DFT results

## (001) orthorhombic EuNiSi$_2$ surface (No. 63), film thickness 6.0 Å
r2SCAN results
remark: not the ground state
surface energy γ: 1.37 J m⁻²